GGA-PBE predicts that Rb2ClBr (P4/mmm) has an E_f of -1.84 eV atom⁻¹. GGA-PBEsol gives a freestanding sheet of TiSe2 (on the lattice of TiS2) a workfunction of 5.27 eV. PBE+U predicts that Gd2Pd2Ge (Fdd2) has an E_f of -0.81 eV atom⁻¹. MACE-MPA-0 (machine-learned potential) gives BiGaNi3 (P-6m2, no. 187) (remark: without LO-TO splitting) a highest-frequency Γ mode without LO–TO splitting of 236 cm^-1.